At the BEEF-vdW level, HfTa4Ti3Si4 in Amm2 shows a density of states within about 0.4 eV of the Fermi energy of 0.608 states/eV per atom and a mixing enthalpy with respect to P4/mbm TaTiSi and P4/mbm HfTaSi of 5.166 meV per atom.

According to r2SCAN+rVV10, monoclinic AgCl6CrTl2 in C2/m has a largest local spin magnetic moment μ_spin of 2.837 μB.

According to HSE06, N substituting for S in KScS2 in R-3m (3.12% N) has a calculated largest spacing between adjacent energy levels near the Fermi level of 2.770 eV and a calculated E_LUMO − E_HOMO of 0.000 eV.

According to PBEsol, a neutral rhodium-on-lutetium antisite (RhLu) (8-fold site) in hexagonal Lu5Rh3 in P6_3/mcm (32 atoms per supercell) has a density of states within about 0.4 eV of the Fermi energy of 0.608 states/eV per atom.

At the TASK level, zinc-blende BePo in F-43m shows a reciprocal of the direction-averaged inverse hole effective mass of 0.213 m₀.

At the HSEsol level, Y3NiCu2Al3 in P-62m shows a density of states within about 0.2 eV of the Fermi energy of 0.574 states/eV per atom.

According to r2SCAN+rVV10, a neutral germanium vacancy (VGe) in hexagonal Fe3Ge2Zr in P6_3/mmc (36-atom cell, μ_i = μ_i(pure element)) has a formation energy of 2.04 eV.

According to r2SCAN+rVV10, a neutral sodium vacancy (Vac_Na) (next to 2 F and 5 O) in triclinic F3Na2O4SV in P-1 (44-atom cell, μ_i = μ_i(pure element)) (remark: doubtful: it includes the strain energy of another functional's geometry) has a formation energy of 3.76 eV.

According to r2SCAN+D3(BJ)-ATM, a neutral indium vacancy (VIn) (site 6 of 6) in monoclinic As2In6N3P in Cm (36-atom cell, μ_i = μ_i(pure element)) has a formation energy of 2.86 eV.

At the LDA level, Rh substituting for Zr in ZrGeO4 in I41/a (1 in 8) shows a total spin moment per cell of 0.998 μB and a largest local spin magnetic moment μ_spin of 0.566 μB.

According to HISS, the (100) surface of CrB in Cmcm (5.8 Å film) has a work function φ of 4.14 eV. Experimentally, CrB (Cmcm) has a work function of 3.03 eV (298 K).

At the DD-PBE0 level, Ga substituting for Si in Ba2SiS4 in P21/m (1 in 4) (remark: doubtful: a hybrid seldom loses a moment, so this one has probably kept a false state from its start) shows a calculated largest spacing between adjacent energy levels near the Fermi level of 3.708 eV, a calculated E_LUMO − E_HOMO of 0.000 eV, a total spin moment per cell of 0.000 μB and a largest local spin magnetic moment μ_spin of 0.000 μB.